First-principles data

Calculations on neutral Sb(Ge) in Hf2GeSb (P63/mmc) (calculated in a cell of 32 atoms) with r2SCAN yield an average outward breathing displacement of the defect's nearest neighbours of 0.129 Å and a largest host-atom relaxation distance of 0.130 Å.
Calculations on Ru4Zr5Hf (P4/mmm) with r2SCAN yield a formation energy of -0.57 eV atom⁻¹.
Calculations on Cl(I) (site 3 of 3) in Ti2BrI5 (Amm2) (on 1 of 20 sublattice sites) with r2SCAN+D3(BJ) (remark: doubtful) yield a M_tot per cell of 8 μB.
Calculations on the (11-20) facet of SnY2C (R-3m) (3.6 Å slab) with LDA yield a vacuum work function of 2.92 eV.
Calculations on W(Mo) in MoNbTi (P3m1) (on 1 of 9 sublattice sites) with r2SCAN yield a length of lattice vector a of 4.500 Å, a cell parameter along the c axis of 2.855 Å, an average distance from the dopant site to its 8 nearest neighbors of 2.773 Å and a volumetric strain based on volume per atom of 0.016 %.
With HSE06, we obtain for the (100) surface of KNa4I5 (Immm) (6.9 Å film) a mean nearest-neighbor separation of 3.185 Å, a z_max − z_min of the slab's atomic positions of 5.026 Å and a minimum distance between any two atoms of 3.054 Å.
Calculations on neutral v(S) (site 1 of 2) in Y4SiSeS2 (P2/m) (32-atom cell, μ_i = μ_i(pure element)) with PBEsol yield a defect formation enthalpy ΔH_f of 4.60 eV.
With PBEsol, we obtain for Sb substituting for Ge in FeAlGe (I4mm) (1 in 9) a D(E) averaged from about 0.4 eV below to about 0.4 eV above E_F of 0.367 states/eV per atom, a spin polarization around the Fermi energy of 8.53 %, a M_tot per cell of 9.732 μB and a largest local magnetic moment (spin contribution) of 1.232 μB.
With r2SCAN, we obtain for the (11-20) facet of CdCN2 (cadmium carbodiimide) (R-3m) (15.9 Å slab) an ionization potential of 5.06 eV.
With HSE06, we obtain for the (001) facet of BiInAg (Immm) (17.6 Å slab) (remark: doubtful: it includes the strain energy of another functional's geometry) a surface energy γ of 0.58 J/m2.
Calculations on neutral Ti(i) in TiZr4Hf2Sc (P4/mmm) (32-atom cell, μ_i = μ_i(pure element)) with PET-MAD-S 1.6 (machine-learned potential) yield a defect formation enthalpy ΔH_f of 1.84 eV.
With r2SCAN, we obtain for a neutral Ag-on-Al antisite (site 1 of 3) in AgCu4Al3 (Pmma) (32-atom cell) a D(E) averaged from about 0.4 eV below to about 0.4 eV above E_F of 0.225 states/eV per atom.